Computed values

zinc-blende gallium antimonide, vacancy–silicon complex (v_Sb–Si_Sb), charge +2, atom: Si with 4 Ga at 2.39 to 2.46 Å, part of the defect / r²SCAN / QTAIM atomic charge of Si in the ground state: -0.10 e
hydroxyl-covered monoclinic HfO2(-111) with OH densities of 2.3 nm⁻² (terminal) and 2.3 nm⁻² (bridging), Si atom (bonded to 2 F, and to O and Hf of the surface) of intact adsorbed SiF2, coverage 0.76 per nm² / r2SCAN on r2SCAN+rVV10 geometries / atoms-in-molecules (AIM) charge on Si in the ground state: 1.84 e / Bader charge of Si with the core hole (hole charge included): 2.14 e / adsorbate Bader electron gain in the core-hole state (overstates charge transfer): 0.46
hydroxylated wurtzite ZnO(0001), with 5.6 bridging OH per nm², Si atom (in C6H16NSi; bonded to 2 H and N, and to O of the surface) of reacted SiH3(NiPr2) (split into C6H16NSi (on O) and H (on Zn)), coverage 0.92 per nm² / r2SCAN on r2SCAN+rVV10 geometries (remark: the slab has an unscreened polarization field; other products may be lower) / atoms-in-molecules (AIM) charge on Si in the ground state: 2.89 e / Bader charge of Si with the core hole (hole charge included): 2.48 e / adsorbate Bader electron gain in the core-hole state (overstates charge transfer): 0.35
bare W(110) slab, Si atom (bonded to 2 H and 2 I, and to 4 W of the surface) of intact adsorbed SiH2I2, coverage 0.88 per nm² / r2SCAN on r2SCAN+rVV10 geometries (remark: at best metastable, as a reacted form is lower) / atoms-in-molecules (AIM) charge on Si in the ground state: 1.10 e / Bader charge of Si with the core hole (hole charge included): -0.04 e / adsorbate Bader electron gain in the core-hole state (overstates charge transfer): 1.25